Calculated properties

Within SG4, tetragonal SrZnBiSb(100) (space group #139) (9.0 Å thin film) is found to have a vacuum work function of 3.66 eV.
A neutral O vacancy in Cs3AuO (space group P63/mmc) (30-atom cell) was studied in PBEsol (remark: doubtful), where its total spin moment ms of the cell equals 0.243 μ_B and its maximum atom-resolved spin moment equals 0.003 μ_B.
Within r²SCAN+D3(BJ), monoclinic Cu2Ge3O8(100) (space group #12) (4.8 Å thin film) (remark: not the ground state) is found to have a net magnetization of 0.15 μB/atom.
orthorhombic NaO(110) (space group #64) (4.3 Å thin film) was studied in HSE06, where its surface formation energy equals 0.53 J m⁻².
Within PBEsol, tetragonal Pb4GeTe5(110) (space group #79) (21.3 Å thin film) is found to have an ionization potential (IP) of 4.45 eV.
hexagonal UCoAl(10-10) (space group #189) (22.3 Å thin film) was studied in PBEsol, where its spin polarisation in the vicinity of the Fermi level equals 49.38 %.
orthorhombic Pd2Ge3(001) (space group #62) (6.3 Å thin film) was studied in r²SCAN, where its calculated band gap equals 0.00 eV.
Within PET-OMat-S+D3(BJ) (machine-learned potential), triclinic Bi6As2SbS11 (space group #1) (pair in the close arrangement) (remark: doubtful: the cells may differ in a second way, such as a distortion that only some of them made, so their differences needn't come from the stated change) is found to have an E(pair) − E(isolated defects) of -1.548 eV.
tetragonal Mn2ZrGe2(100) (space group #139) (5.6 Å thin film) was studied in HSE06 (remark: doubtful), where its density of states N(E) averaged over approximately EF ± 0.2 eV equals 0.423 states/eV per atom.
Within PBEsol, Ge substituting for P (6-fold site) in In2PSb (space group P-1) (1 in 9) is found to have a unit-cell parameter a of 3.995 Å, a cell length b of 7.745 Å, a cell length c of 10.45 Å, a ⟨dNN⟩ (dopant site, 6-fold coordination) of 2.802 Å and a relative change in mean atomic volume of 1.012 %.
tetragonal Ti5Rh4Pt(110) (space group #123) (8.2 Å thin film) was studied in r²SCAN+D3(BJ), where its density of states N(E) averaged over approximately EF ± 0.2 eV equals 0.998 states/eV per atom.
The V_Au[0] defect (next to 6 Sb) in cubic Au4GeSb3 (space group #221) (supercell size: 32 atoms, reference: pure elements) was studied in r²SCAN (remark: doubtful), where its ΔEf equals 0.40 eV.
Within HSE06, monoclinic Na4Y2ScInSe8 (space group #12) is found to have an energy relative to the composition-weighted average of Na2YScSe4 and Na2YInSe4 in their P2/m forms of 4.021 meV/atom.
Within r²SCAN, the (100) surface of AgCuS (space group Pnma) (4.0 Å film) is found to have a mean distance to the closest neighbouring atom of 2.361 Å, a height difference between the highest and lowest nuclei in the film of 2.849 Å and a closest atom–atom distance of 2.255 Å.
SnGe3Si6 (space group I-4m2) was studied in SCAN+rVV10, where its calculated largest eigenvalue gap in the neighborhood of the Fermi level equals 0.509 eV and its calculated energy gap between occupied and unoccupied states equals 0.509 eV.
The (001) surface of Mg4VO5 (space group I4/m) (8.5 Å film) was studied in r²SCAN+D3(BJ)-ATM (remark: not the ground state), where its net magnetization equals 0.30 μB/atom.